Computed values

[DFT (PBEsol)] CoPbF6 [R-3]: C13 = 8.30 GPa, C33 = 40.28 GPa, C44 = 29.83 GPa, largest on-site spin moment = 2.780 Bohr magnetons, Hill-averaged Poisson ratio = -0.061, longitudinal sound speed in the polycrystalline material = 2.465 km/s
[DFT-LDA] Ni2In-type CaH2 [P63/mmc], started as P63/mmc: ΔE relative to Pnma = 37.56 meV per atom
[SevenNet-l3i5 (machine-learned potential)] Mn6 N1 [P-31m, no. 162], +1.6% biaxial strain parallel to (0001): mean atomic volume = 11 A^3/atom
[DFT-LDA] O4 Sc1 Ta1 [P2_1/c, no. 14] (remark: doubtful: it includes the strain energy of another functional's geometry): E_form = -3.6 eV per atom